DFT results

Formula & Symmetry & Functional & G [GPa] & Elastic modulus [GPa] \\
\hline
LuNbC₂ & #166 & r²SCAN & 171 & 408 \\
Hf₆CO & #163 & r2SCAN+rVV10 & 86 & 217 \\
LaFe₂Ge₂ & #139 & r²SCAN & 46 & 120 \\
CsAsBr₄ & #2 & r2SCAN+rVV10 & 8 & 20 \\
LiBiSiO4 & Pnma & r²SCAN & 33 & 87 \\
Cu₅Cr₂O₁₀ & #2 & r2SCAN+U & 35 & 90 \\
Sr₃Cu₄Zn₄ & #71 & r2SCAN+rVV10 & 16 & 43 \\
TcPt₈ & #139 & r²SCAN & 79 & 217 \\
TbPd₅Sn & #123 & r²SCAN & 48 & 129 \\
HfZr₃ & #191 & r²SCAN & 57 & 145 \\
CuW₇(P₂O₇)₈ & #2 & r2SCAN+U & 42 & 102 \\
Mg₃TeSe₂ & #164 & r2SCAN+rVV10 & 42 & 103 \\
LaCuSe2 & P21/c & r²SCAN & 33 & 85 \\
Ca7Mg(O2)8 & P1 & GGA-PBEsol & 44 & 115 \\
Ag₁₆Sn₇IrTe₁₆Se₈ & #6 & r2SCAN+rVV10 & 11 & 30 \\
YSc₂Te & #63 & GGA-PBEsol & 41 & 102 \\